Computed values

Formula & Theory & Remark & Result \\
\hline
an adatom of Ti on free-standing monolayer PdS2 (pentagonal) & rev-vdW-DF2 & not checked against measurements & neutral-defect formation energy with μ_Ti from hcp Ti -1.17 eV \\
atomic titanium adsorbed on a freestanding buckled honeycomb monolayer of antimony & r2SCAN+rVV10 & not checked against measurements & neutral-defect formation energy with μ_Ti from hcp Ti 1.59 eV \\
Co on S's site in free-standing monolayer 2H-WS2 & DFT-HSE06 & a hybrid suits the metal reservoir poorly; not checked against measurements & formation energy when neutral (from hcp Co and α-S) 3.65 eV \\
Cu_Pd point defect in a free-standing Cairo-pentagonal PdSe$_2$ monolayer & rev-vdW-DF2 & a lower bound, as the guest's own compounds aren't counted; not checked against measurements & defect formation energy in the neutral charge state, Se-rich limit, bulk fcc Cu as the Cu reservoir 0.56 eV; defect formation energy in the neutral charge state, Pd-rich limit, bulk fcc Cu as the Cu reservoir 0.94 eV \\